DFT results

When Ca3SiSe [No. 74] (biaxially strained by -1% in the (001) plane) is calculated with DFT-r2SCAN (remark: without LO-TO splitting), the top optical phonon is 288 cm-1. We ran rev-vdW-DF2 on Pt3SSe5 [No. 156] and found that its energy of formation is -0.39 eV/atom. We ran DFT-PBEsol on MgLaScO4 [No. 107] and found that its calculated smallest direct gap is 2.876 eV. We ran DFT-r2SCAN on Ba4Y2ScSbSe10 [No. 8] and found that its hole mass (harmonic mean over directions) is 2.404 m_e. We ran rigid-ion Morse (force field) on ordered Mg0.5Zn0.5TiO3 [No. 146] (+1% (0001) biaxial strain, out-of-plane dimension fixed) and found that its energy relative to the unstrained cell is 2.898 meV/atom and its mean in-plane stress, positive in tension is 4.340 GPa. When a freestanding sheet of NbWSe4 is calculated with PBE+rVV10L, the density of states within about 0.2 eV of the Fermi level is 0.590 states/eV per atom. When In4GaPSb4 [Cm] (+2% biaxial strain in the (010) plane) is calculated with PET-MAD-S 1.6+D3(BJ) (machine-learned potential), the volume is 31.9 Å³/atom. When VWC2 [Pmm2] (-4.5% biaxial strain in the (001) plane) is calculated with DFT-r2SCAN, the density of states within about 0.2 eV of the Fermi level is 0.591 states/eV per atom, the mean Fermi velocity is 3.430 10⁵ m/s, the energy relative to the unstrained cell is 104.8 meV/atom and the mean in-plane stress, positive in tension is -40.81 GPa.